Calculations on Al(NH2)⁺ formation from gas-phase AlCl(NH2) (e⁻ + AlCl(NH2) → Al(NH2)⁺ + Cl + 2e⁻) with B2GP-PLYP-D3(BJ)//ωB97X-D3(BJ) (remark: not checked against measurements) yield a thermochemical threshold energy at 0 K of 11.66 eV.
Calculations on the gas-phase dissociative ionization e⁻ + LaCl2(SMe) → LaCl(SMe)⁺ + Cl + 2 e⁻ with PBE0-D3(BJ)//ωB97X-D3(BJ) (remark: not checked against measurements) yield a thermochemical threshold energy at 0 K of 10.79 eV.
With ωB97M-V//ωB97X-D3(BJ), we obtain for the gas-phase dissociative electron attachment e⁻ + CuCp(CO) → Cu(CO)⁻ (as loosely held pieces) + Cp (remark: not checked against measurements; a ground state's spin is unsure) a thermochemical threshold energy at 0 K of 2.99 eV.
Calculations on dissociative electron attachment to gas-phase C2F5 forming CF2⁻ and CF3 (parent molecule: pentafluoroethyl radical) with PBE0-D3(BJ)//ωB97X-D3(BJ) (remark: not checked against measurements) yield a thermochemical threshold energy at 0 K of 2.26 eV.
Calculations on the gas-phase dissociative electron attachment e⁻ + ZrCl(OMe)2 → Zr(OMe)2 + Cl⁻ with B2GP-PLYP-D3(BJ)//ωB97X-D3(BJ) (remark: not checked against measurements; a ground state's spin is unsure) yield a thermochemical threshold energy at 0 K of 2.01 eV.
Calculations on the gas-phase dissociative electron attachment e⁻ + WF3Cl → WF3⁻ + Cl with r2SCAN-D4//ωB97X-D3(BJ) (remark: not checked against measurements; a ground state's spin is unsure) yield a thermochemical threshold energy at 0 K of 2.91 eV.
With CCSD(T)//ωB97X-D3(BJ), we obtain for the gas-phase reaction e + RuClBr3 → RuBr3 + Cl⁺ + 2e (remark: not checked against measurements; some of this molecule's thresholds have a large triples correction) a thermochemical threshold energy at 0 K of 15.40 eV.
Calculations on ion-pair production in the gas phase (e + Mo(CO)5(N2) → N2⁺ + Mo(CO)5⁻ + e) with PBE0-D3(BJ)//ωB97X-D3(BJ) (remark: not checked against measurements) yield a thermochemical threshold energy at 0 K of 14.60 eV.
With B2GP-PLYP-D3(BJ)//ωB97X-D3(BJ), we obtain for the gas-phase dissociative ionization e⁻ + SiCl2(thf) → SiCl(thf) + Cl⁺ + 2 e⁻ (thf: tetrahydrofuran) (remark: not checked against measurements) a thermochemical threshold energy at 0 K of 17.29 eV.
With r2SCAN-D4//ωB97X-D3(BJ), we obtain for the electron-attachment-induced cleavage of vapor-phase CCl3I into neutral CCl2I and the atomic chlorine anion (remark: not checked against measurements) a thermochemical threshold energy at 0 K of -0.90 eV.
Calculations on the gas-phase dissociative electron attachment e⁻ + ReOF3 → ReF3⁻ + O with ωB97M-V//ωB97X-D3(BJ) (remark: not checked against measurements) yield a thermochemical threshold energy at 0 K of 4.10 eV.
Calculations on the gas-phase dissociative ionization e⁻ + CrO2H(OiPr) → CrO2(OiPr) + H⁺ + 2 e⁻ with r2SCAN-D4//ωB97X-D3(BJ) (remark: not checked against measurements; the double hybrid and the other functionals disagree) yield a thermochemical threshold energy at 0 K of 16.06 eV.
With r2SCAN-D4//ωB97X-D3(BJ), we obtain for O⁻ formation from gaseous SOF2 by electron-induced ion-pair dissociation, leaving SF2⁺ (remark: not checked against measurements) a thermochemical threshold energy at 0 K of 14.05 eV.
Calculations on the gas-phase dissociative electron attachment e⁻ + InH(NEt2) → In(NEt2)⁻ + H with PBE0-D3(BJ)//ωB97X-D3(BJ) (remark: not checked against measurements) yield a thermochemical threshold energy at 0 K of 0.85 eV.
Calculations on the gas-phase ion-pair formation e⁻ + CS → C⁻ + S⁺ + e⁻ with r2SCAN-D4//ωB97X-D3(BJ) (remark: not checked against measurements) yield a thermochemical threshold energy at 0 K of 16.11 eV.
Calculations on the dissociative (e,2e) reaction of gas-phase BaS yielding Ba⁺ and atomic S with ωB97M-V//ωB97X-D3(BJ) (remark: not checked against measurements) yield a thermochemical threshold energy at 0 K of 9.55 eV.
Calculations on the gas-phase dissociative ionization e⁻ + HtBu-amd → (CH3)2CNC(CH3)NHC(CH3)3 + CH3⁺ + 2 e⁻ (parent molecule: N,N'-di-tert-butylacetamidine) with PBE0-D3(BJ)//ωB97X-D3(BJ) yield a thermochemical threshold energy at 0 K of 12.91 eV.
With ωB97M-V//ωB97X-D3(BJ), we obtain for the gas-phase dissociative electron attachment e⁻ + RhCp(C2H4)2 → RhCp(C2H4)⁻ + C2H4 (remark: not checked against measurements) a thermochemical threshold energy at 0 K of 0.53 eV.
Calculations on the gas-phase dissociative electron attachment e⁻ + AlCl(NHtBu) → AlCl + NHtBu⁻ with r2SCAN-D4//ωB97X-D3(BJ) (remark: not checked against measurements) yield a thermochemical threshold energy at 0 K of 1.75 eV.
Calculations on the electron-attachment-induced cleavage of vapor-phase CF3CHF into neutral CF3CF and the atomic hydrogen anion (parent molecule: 1,2,2,2-tetrafluoroethyl radical) with B2GP-PLYP-D3(BJ)//ωB97X-D3(BJ) (remark: not checked against measurements) yield a thermochemical threshold energy at 0 K of 3.67 eV.
Calculations on the gas-phase ion-pair formation e⁻ + NbS → Nb⁺ + S⁻ + e⁻ with r2SCAN-D4//ωB97X-D3(BJ) (remark: not checked against measurements; an atom's spin-orbit lowering may be too small) yield a thermochemical threshold energy at 0 K of 10.33 eV.
With ωB97M-V//ωB97X-D3(BJ), we obtain for electron-impact ion-pair formation from gas-phase InCl2(NiPr2) yielding InCl2⁻ and rearranged NiPr2⁺ (remark: not checked against measurements) a thermochemical threshold energy at 0 K of 4.24 eV.
With B2GP-PLYP-D3(BJ)//ωB97X-D3(BJ), we obtain for the gas-phase dissociative ionization e⁻ + WCl4(OH) → WCl4 + OH⁺ + 2 e⁻ (remark: not checked against measurements) a thermochemical threshold energy at 0 K of 16.53 eV.
Calculations on the gas-phase dissociative electron attachment e⁻ + SbCl2(NMe2) → SbCl(NMe2)⁻ + Cl with B2GP-PLYP-D3(BJ)//ωB97X-D3(BJ) (remark: not checked against measurements) yield a thermochemical threshold energy at 0 K of 1.97 eV.
With r2SCAN-D4//ωB97X-D3(BJ), we obtain for the dissociative (e,2e) ionization of gas-phase Ni(CO)2(OH2) to CO⁺ and neutral Ni(CO)(OH2) (remark: not checked against measurements) a thermochemical threshold energy at 0 K of 15.48 eV.
Calculations on the gas-phase dissociative electron attachment e⁻ + B(CH2Ph)Cl2 → B(CH2Ph)Cl + Cl⁻ with PBE0-D3(BJ)//ωB97X-D3(BJ) (remark: not checked against measurements) yield a thermochemical threshold energy at 0 K of 1.62 eV.
Calculations on the dissociative (e,2e) ionization of gas-phase SeCl(NH2) to NH2⁺ and neutral SeCl with PBE0-D3(BJ)//ωB97X-D3(BJ) (remark: not checked against measurements) yield a thermochemical threshold energy at 0 K of 13.68 eV.
Calculations on dissociative ionization of gaseous S(NH2)2 to H2NS⁺ + NH2 + 2e⁻ by electron impact with PBE0-D3(BJ)//ωB97X-D3(BJ) (remark: not checked against measurements) yield a thermochemical threshold energy at 0 K of 11.35 eV.
With CCSD(T)//ωB97X-D3(BJ), we obtain for the gas-phase ion-pair formation e⁻ + InCl2(SMe) → InCl2⁻ + SMe⁺ + e⁻ (remark: not checked against measurements) a thermochemical threshold energy at 0 K of 8.69 eV.
Calculations on the gas-phase dissociative electron attachment e⁻ + AuCl(CNMe) → Au(CNMe) + Cl⁻ (CNMe: methyl isocyanide) with CCSD(T)//ωB97X-D3(BJ) (remark: not checked against measurements) yield a thermochemical threshold energy at 0 K of 1.21 eV.
Calculations on the gas-phase dissociative electron attachment e⁻ + Mo(EtCp)(CO)2(NO) → Mo(CO)2(NO)⁻ + EtCp with ωB97M-V//ωB97X-D3(BJ) (remark: not checked against measurements) yield a thermochemical threshold energy at 0 K of 3.56 eV.
Calculations on the gas-phase dissociative electron attachment e⁻ + WCl5(SMe) → WCl4(SMe) + Cl⁻ with r2SCAN-D4//ωB97X-D3(BJ) (remark: not checked against measurements) yield a thermochemical threshold energy at 0 K of -1.45 eV.